* Ti2ZnN (space group Cmcm): r2SCAN magnetization M 0.00 μ_B/atom
* Rb2Tl7Br9 (space group Amm2): r2SCAN mean atomic volume 42.3 Å^3/atom
* Li5BiS4 (space group P2/c): r2SCAN+rVV10 magnetization M 0.00 μ_B/atom
* AgCrF7 (space group Imma): r2SCAN+U magnetization M 0.00 μ_B/atom